First-principles data

HfV2O6 in No. 12, (001)-oriented surface, on: cation, u: V 1.1 by r²SCAN+U with 1.1 eV on V => NH3 adsorption energy at a metal or metalloid cation site -1.07 eV